Computed values

InMg2Ni3 (P6_3/mmc) was studied in r²SCAN, where its Fermi-level DOS projected onto Ni 3d orbitals (per eV per Ni atom) equals 0.65, its Fermi-level DOS projected onto In 5s orbitals (per eV per In atom) equals 0.15 and its Fermi-level DOS projected onto In 5p orbitals (per eV per In atom) equals 0.38.
Within r2SCAN+rVV10, LiPuSe4Zr (Imma) is found to have a plutonium site moment of 4.76 μ_B and a zirconium site moment of 0.05 μ_B.
Within r2SCAN+rVV10, MnNbTe5 (Cmcm) is found to have an absolute value of eQV_zz/h at the niobium nucleus of 12.4 MHz and a position of the highest-frequency peak in the niobium NQR spectrum of 2.04 MHz.
AgCo4La8 (C2/m) was studied in r²SCAN, where its ΔE_f equals 0.01 eV atom⁻¹.